First-principles data

formula; space group; case; functional; calculated largest energy gap near the Fermi level [eV]; calculated E_gap (HOMO-LUMO) [eV]; total spin magnetic moment of the cell [μB]; maximum site-projected spin moment [μB]
monoclinic Cd2ZnS3; Cm; P_S (site 5 of 6), 1 in 18; HSE06; 1.270; 0.873; 1; 0.391